crystal & case & theory & remark & segregation energy from the same sort of site in bulk CoSi2 (negative if bound) (most stable site) [eV] \\
\hline
titanium substituting for Co at the Σ3 (112)[1-10] symmetric tilt grain boundary in fluorite CoSi2 & solute coverage of 0.96 nm⁻² & RPBE & not checked against measurements & -0.52 \\